{"formula": "H-passivated Ge(111) slab, one H per top Ge atom, with 4.8 HCl per square nanometre adsorbed on it", "case": "simulation cell with a 1.25 nm² cross-section parallel to the surface", "xc": "HSE06//r²SCAN+rVV10", "remark": "a rebuilt layer, which a real surface needn't reach; r2SCAN+rVV10 missed its lab check on level shifts", "highest occupied energy level in the top half of the slab with respect to vacuum [eV]": -5.80, "lowest unoccupied state in the upper half of the slab, referenced to the vacuum level [eV]": -4.22}
{"formula": "fluorinated anatase TiO2(101) with 5.2 terminal and 5.2 bridging F per nm², after replacement of 1.7 O per nm² by 2 F each", "case": "simulation cell with a 1.16 nm² cross-section parallel to the surface", "xc": "r²SCAN+rVV10", "remark": "a rebuilt layer, which a real surface needn't reach", "highest occupied energy level in the top half of the slab with respect to vacuum [eV]": -9.67, "lowest unoccupied state in the upper half of the slab, referenced to the vacuum level [eV]": -6.88}
{"formula": "HBr-modified α-MoO3(010) (7.0 molecules/nm² adsorbed on the bare surface)", "case": "simulation cell with a 1.29 nm² cross-section parallel to the surface", "xc": "HSE06//r²SCAN+rVV10", "remark": "a rebuilt layer, which a real surface needn't reach; the slab may be too thin", "highest occupied energy level in the top half of the slab with respect to vacuum [eV]": -7.83, "lowest unoccupied state in the upper half of the slab, referenced to the vacuum level [eV]": -5.90}
{"formula": "initially bare 4H-SiC(11-20), after adsorbing 7.5 Br per nm²", "case": "1.07 nm² cell", "xc": "r²SCAN+rVV10", "remark": "this method missed its lab check on level shifts", "highest occupied energy level in the top half of the slab with respect to vacuum [eV]": -6.38, "lowest unoccupied state in the upper half of the slab, referenced to the vacuum level [eV]": -4.92}
{"formula": "diamond(100)-(2×1) with each dimer atom capped by one H, plus 1.0 nm⁻² adsorbed HCl", "case": "simulation cell with a 1.01 nm² cross-section parallel to the surface", "xc": "HSE06//r²SCAN+rVV10", "remark": "a rebuilt layer, which a real surface needn't reach; r2SCAN+rVV10 missed its lab check on level shifts", "highest occupied energy level in the top half of the slab with respect to vacuum [eV]": -5.25, "lowest unoccupied state in the upper half of the slab, referenced to the vacuum level [eV]": -0.62}
{"formula": "HBr-modified α-Al2O3(1-102) (1.6 molecules/nm² adsorbed on the bare surface)", "case": "simulation cell with a 1.22 nm² cross-section parallel to the surface", "xc": "r²SCAN+rVV10", "highest occupied energy level in the top half of the slab with respect to vacuum [eV]": -7.32, "lowest unoccupied state in the upper half of the slab, referenced to the vacuum level [eV]": -2.42}
{"formula": "initially bare bixbyite Y2O3(111), after replacing 1.5 O per nm² by S", "case": "1.94 nm² cell", "xc": "HSE06//r²SCAN+rVV10", "highest occupied energy level in the top half of the slab with respect to vacuum [eV]": -6.09, "lowest unoccupied state in the upper half of the slab, referenced to the vacuum level [eV]": -2.62}
{"formula": "InP(110) surface carrying 1.4 adsorbed iodine atoms per nm², with no adsorbates beforehand", "case": "simulation cell with a 1.47 nm² cross-section parallel to the surface", "xc": "HSE06//r²SCAN+rVV10", "remark": "r2SCAN+rVV10 missed its lab check on level shifts", "highest occupied energy level in the top half of the slab with respect to vacuum [eV]": -5.95, "lowest unoccupied state in the upper half of the slab, referenced to the vacuum level [eV]": -4.11}
{"formula": "restructured, hydroxylated tetragonal-phase SrTiO3(001) slab, SrO-terminated, with OH bridging pairs of Sr and lattice OH, with 0.8 HF per square nanometre adsorbed", "case": "simulation cell with a 1.21 nm² cross-section parallel to the surface", "xc": "r²SCAN+rVV10", "remark": "a rebuilt layer, which a real surface needn't reach", "highest occupied energy level in the top half of the slab with respect to vacuum [eV]": -5.02, "lowest unoccupied state in the upper half of the slab, referenced to the vacuum level [eV]": -2.40}
{"formula": "hydroxylated MgO(111), with 13.1 bridging OH per nm², after adsorbing 6.6 HCl per nm²", "case": "0.92 nm² cell", "xc": "HSE06//r²SCAN+rVV10", "remark": "a rebuilt layer, which a real surface needn't reach", "highest occupied energy level in the top half of the slab with respect to vacuum [eV]": -8.21}
{"formula": "Cl-substituted OH/Si(111) (one OH atop each outermost Si, 2.6 OH per nm² replaced)", "case": "simulation cell with a 1.15 nm² cross-section parallel to the surface", "xc": "HSE06//r²SCAN+rVV10", "remark": "r2SCAN+rVV10 missed its lab check on level shifts", "highest occupied energy level in the top half of the slab with respect to vacuum [eV]": -5.41, "lowest unoccupied state in the upper half of the slab, referenced to the vacuum level [eV]": -3.84}
{"formula": "AlN(0001) with 75% of the surface Al atoms terminated by OH and 25% by H2O, after replacement of 9.0 OH/nm² with Br", "case": "simulation cell with a 1.00 nm² cross-section parallel to the surface", "xc": "r²SCAN+rVV10", "remark": "a rebuilt layer, which a real surface needn't reach; the polar slab has an unscreened field; the starting surface has a lower form", "highest occupied energy level in the top half of the slab with respect to vacuum [eV]": -7.28, "lowest unoccupied state in the upper half of the slab, referenced to the vacuum level [eV]": -3.54}
{"formula": "α-quartz SiO2(0001), 9.7 geminal silanols/nm², after 6.3 OH/nm² were exchanged for Cl", "case": "simulation cell with a 1.44 nm² cross-section parallel to the surface", "xc": "r²SCAN+rVV10", "remark": "a rebuilt layer, which a real surface needn't reach", "highest occupied energy level in the top half of the slab with respect to vacuum [eV]": -8.41, "lowest unoccupied state in the upper half of the slab, referenced to the vacuum level [eV]": -1.55}
{"formula": "GaAs(110) surface carrying 11.8 adsorbed chlorine atoms per nm², with no adsorbates beforehand", "case": "simulation cell with a 1.35 nm² cross-section parallel to the surface", "xc": "HSE06//r²SCAN+rVV10", "remark": "a rebuilt layer, which a real surface needn't reach; r2SCAN+rVV10 missed its lab check on level shifts", "highest occupied energy level in the top half of the slab with respect to vacuum [eV]": -7.23, "lowest unoccupied state in the upper half of the slab, referenced to the vacuum level [eV]": -5.12}